{"formula": "cubic La3YAl4O12", "sg": "Im-3m, no. 229", "xc": "PBEsol", "lowest optical phonon frequency at Γ (imaginary shown as negative) [cm^-1]": -143.6}
{"formula": "tetragonal In4PAsSb2", "sg": "I-4, no. 82", "xc": "MACE-MPA-0 (machine-learned potential)", "V/N [Å3/atom]": 31.7}